DFT results

[DFT-PBEsol] MnPdTe2 (P-3m1), -1.5% uniaxial strain along [0001], other dimensions held: average DOS within approximately ±0.2 eV of the Fermi level = 0.554 states/eV per atom, spin polarization around the Fermi energy = 6.54 %, largest local spin magnetic moment μ_spin = 3.450 μ_B, strain energy = 1.937 meV atom⁻¹, σ (uniaxial, tension positive) = -1.875 GPa
[revPBE] lanthanum nickel lithium antimonide (La2NiLiSb4) (P-4m2), biaxially strained by +1% in the (100) plane: average DOS within approximately ±0.2 eV of the Fermi level = 0.433 states/eV per atom